Calculated properties

With r2SCAN meta-GGA, we obtain for orthorhombic intermetallic Ta₂Al₃ (space group Fdd2) a Re(ε) at 633 nm of 5.8 and an ε_2 at 633 nm of 18.
With r2SCAN meta-GGA, we obtain for hexagonal intermetallic Ta₂V₃Mn (space group P6₃/mmc) a Re(ε) at 633 nm of 6.1 and an ε_2 at 633 nm of 37.
Calculations on Pd8In2S (space group Immm) with r2SCAN meta-GGA yield a Re(ε) at 633 nm of -4.6 and an ε_2 at 633 nm of 21.
Calculations on monoclinic copper scandium selenide (CuSc₆Se₅) (space group C2/m) with r2SCAN meta-GGA yield a Re(ε) at 633 nm of -0.25 and an ε_2 at 633 nm of 7.7.
With r2SCAN meta-GGA, we obtain for orthorhombic Y₂SiB₃ (space group Fmmm) a Re(ε) at 633 nm of 9.4 and an ε_2 at 633 nm of 12.
With r²SCAN+rVV10, we obtain for tetragonal scandium bismuth antimonide (Sc₄BiSb₃) (space group I4/mmm) a Re(ε) at 633 nm of 8.2 and an ε_2 at 633 nm of 16.
Calculations on cubic intermetallic HfFe₄Cu (space group F4̄3m) with r2SCAN meta-GGA yield a Re(ε) at 633 nm of -4.8 and an ε_2 at 633 nm of 22.
With r2SCAN meta-GGA, we obtain for monoclinic intermetallic PdCuGa₆ (space group C2/m) a Re(ε) at 633 nm of -13 and an ε_2 at 633 nm of 31.